DFT results

An added W atom in dimolybdenum nitride (Mo2N) [I41/amd] (kick-out configuration on an Mo site) was studied in DFT-r2SCAN, where its partial charge on tungsten from Bader analysis equals 0.87 e, its local magnetic moment on W equals 0 Bohr magnetons, its relaxation volume ΔV_rel equals 21.5 Å3, its minimum W-N distance equals 2.09 Å and its minimum W-Mo distance equals 2.61 Å.
Within r²SCAN on r²SCAN+rVV10 geometries, a surface W atom (bonded to 2 O and 10 W, and to O of the adsorbate; 1.1 Å below the adsorbate-free surface's top heavy atom) beside the adsorbed product of the step H2O → OH* + H* (H2O dissociates at a bond to H) on W(110), with half a layer of O in threefold hollows (2×1) (coverage 0.88 per nm²) (remark: the product may have lower forms) is found to have an atoms-in-molecules (AIM) charge on W in the ground state of 0.83 e and a Bader charge of W with the core hole (hole charge included) of 0.29 e.